L12 CrPd3 in Pm-3m, -0.5% uniaxial strain along [001]
functional: r²SCAN
volume per atom: 14.7 Å^3/atom

rhombohedral scandium aluminate in R3c
functional: PBEsol
single-crystal elastic constant C33: 252.0 GPa
single-crystal elastic constant C44: 104.2 GPa
highest zone-center phonon frequency of the computed cell: 699.9 1/cm
isotropic Poisson ratio (VRH): 0.269
polycrystalline P-wave velocity: 8.958 km/s
transverse sound velocity vt of the polycrystalline aggregate: 5.032 km/s
experiment: ScAlO3 (Pnma): longitudinal speed of sound = 9.25 km/s (polycrystal, bulk density 4.15 g/cm3); ScAlO3 (perovskite, Pnma): transverse speed of sound = 5.72 km/s (isotropic aggregate value)